{"compound": "InGa2SbAs2", "space_group": "P3m1", "system": "(11-20) surface, 4.3 Å film", "method": "MACE-MPA-0 (machine-learned potential)", "surface energy [J/m2]": 0.40}
{"compound": "hcp silver(0001) slab", "system": "9.6 Å thick", "method": "PBE", "density of states within about 0.2 eV of the Fermi level [states/eV per atom]": 0.308}